Computed values

DFT (PBEsol) predicts that WPt2Ni (I-4m2) has a mean atomic volume of 13.9 Å3/atom.

r2SCAN meta-GGA gives GaAlAsSb (Pmm2) (remark: doubtful: the pseudopotential, basis or grid may have caused an error) a min. optical phonon freq. at Γ (imag. as negative) of 72.94 cm-1.

r2SCAN meta-GGA gives YIrNiP2 (I-4m2) a mean atomic volume of 14.9 Å3/atom.

HSE06 hybrid DFT gives Cs2SrZn2Se3S (Cm) (remark: doubtful: it includes the strain energy of another functional's geometry) an energy relative to the composition-weighted average of Cs2SrZn2Se4 and Cs2SrZn2S4 in their C2/m forms of 8.332 meV/atom.

LDA (VWN) gives ordered Sc0.5Ga0.5N (P4/nmm) (at the lattice parameters of ScInN2) a calculated smallest valence-to-conduction band gap at the same k-point of 0.656 eV.

DFT (PBEsol) gives K2TeCl4 (I4/mmm) an E_f of -1.37 eV per atom.

HSE06 hybrid DFT gives ordered Ta1.5Nb0.5W3Ni (Immm) a mean atomic volume of 15.7 Å3/atom.

DFT (PBEsol) predicts that TiAgZnGa (P4mm) has an E_f of -0.23 eV per atom.

DFT-LDA predicts that titanium triselenide (TiSe3) (P2_1/m) (+3.6% shear deformation between [010] and [100]) has a min. optical phonon freq. at Γ (imag. as negative) of 47.21 cm-1.

vdW-DF2 predicts that Pt2RhCu3 (P4/mmm) (remark: doubtful: it includes the strain energy of another functional's geometry) has an E_f of 0.08 eV per atom.

r²SCAN+D4 predicts that ordered Hg0.2Zn0.8S (I-4m2) has an E_f of -0.87 eV per atom.

In experiments on GaAs (F-43m), the band gap is 1.43 eV (sphalerite, at Γ). MS-B86bl gives gallium(III) arsenide (GaAs) a calculated energy band gap of 0.45 eV.

DFT (PBEsol) gives Hf2NSe (R3m) a C13 of 138.6 GPa, a C33 of 309.6 GPa, a C44 of 101.3 GPa, an intraband plasma frequency ωp (isotropic average) of 5.293 eV, an in-plane Drude plasma frequency of 5.083 eV and a c-axis unscreened plasma energy of 5.691 eV.

HSE06 hybrid DFT gives ordered SrZn2In0.5Ga0.5Ge (Amm2) (at the lattice parameters of Sr2Zn4AlGaGe2) an electronic density of states near the Fermi level (within about 0.2 eV) of 0.196 states/eV per atom.

SevenNet-0 (machine-learned potential) gives CaLa2Ga3 (P4/mmm) a mean atomic volume of 26.3 Å3/atom.

r2SCAN meta-GGA gives Pt5Au (P4/mmm) a min. optical phonon freq. at Γ (imag. as negative) of 43.77 cm-1.

r2SCAN meta-GGA gives SrHfO3 (R-3) a min. optical phonon freq. at Γ (imag. as negative) of 115.8 cm-1, a one-third of the trace of the high-frequency dielectric tensor of 3.629, a mean long-wavelength refractive index of 1.905 and a linear birefringence (e-ray index minus o-ray index) of -0.089.

AFQMC predicts that BiGaO3 (Pmc2_1) has a cohesive energy of the solid of 4.412 eV per atom.

MACE-MPA-0 (machine-learned potential) predicts that CrAuSe4 (P2/m) has an E_f of -0.27 eV per atom.

DFT (PBEsol) gives KNa4CuO2Se (P4/mmm) (+1.5% strain applied along the [001] axis) (remark: without LO-TO splitting) a highest phonon wavenumber at q = 0 (without LO–TO splitting) of 637 cm-1.

HSEsol gives ordered HgS0.25Te0.75 (R3m) (at the lattice parameters of Cd4STe3) an electronic density of states near the Fermi level (within about 0.2 eV) of 0.030 states/eV per atom.

HSE06 hybrid DFT gives La6IrO12 (R-3) a largest atomic spin magnetic moment of 1.309 Bohr magnetons.

HSEsol+SOC predicts that Pd3Cu (P63/mmc) has a calculated energy band gap of 0.00 eV.

PET-MAD-S 1.6 (machine-learned potential) gives ordered GaP0.8Sb0.2 (Imm2) (+1% biaxial strain parallel to (100), zero out-of-plane strain) a min. optical phonon freq. at Γ (imag. as negative) of 63.89 cm-1.

PET-MAD-S 1.6 (machine-learned potential) predicts that TiGa (Cmcm) has a mean atomic volume of 16.1 Å3/atom.

r2SCAN meta-GGA gives Ba3CoO6 (C2/m) (remark: without LO-TO splitting) a highest phonon wavenumber at q = 0 (without LO–TO splitting) of 653 cm-1.

DFT (PBEsol) gives RhIr2Al3 (P4/mmm) a mean atomic volume of 13.3 Å3/atom.

GAM predicts that Sr2P (Pnnm) has an electronic density of states near the Fermi level (within about 0.2 eV) of 0.941 states/eV per atom.

optB88-vdW predicts that ordered LiGaS1.5Se0.5 (C2) (+6.75% shear deformation between [001] and [010]) has an energy relative to the unstrained structure of 7.171 meV/atom and a τ of 1.631 GPa.

DFT (PBEsol) gives HfTi2GeC4 (P3m1) (remark: doubtful) a one-third of the trace of the high-frequency dielectric tensor of 18.68, a directionally averaged lattice thermal conductivity κL at 300 K of 29.62 W/m-K, a lattice thermal conductivity perpendicular to the c axis at 300 K of 39.63 W/m-K, a c-axis phonon thermal conductivity κph at T = 300 K of 9.595 W/m-K, an average lattice thermal conductivity of the isotopically pure crystal at 300 K of 32.97 W/m-K and a mean long-wavelength refractive index of 4.322.

r2SCAN meta-GGA gives CaAuAs (P-6m2) (+1.5% strain applied along the [1-100] axis) an electronic density of states near the Fermi level (within about 0.2 eV) of 0.230 states/eV per atom, a mean Fermi velocity ⟨vF⟩ of 4.312 10⁵ m/s, an energy relative to the unstrained structure of 1.413 meV/atom and a uniaxial stress (+ tensile, − compressive) of 1.292 GPa.

LDA+U predicts that BaSrZnMoO6 (F-43m) has a shear modulus (VRH average) of 74.42 GPa, an E_Hill of 193.4 GPa, a C11 of 247.1 GPa, a C12 of 117.7 GPa and a C44 of 81.69 GPa.